CH₃CHCHC* on Si-terminated TiSi(210) (cell axes b < c < a); rev-vdW-DF2; total net Bader charge summed over the adsorbate atoms: -1.43 e; work-function difference between the surface with and without the adsorbate, one adsorbate per 0.97 nm²: -0.28 eV; wavenumber of the stiffest harmonic adsorbate mode: 3013 1/cm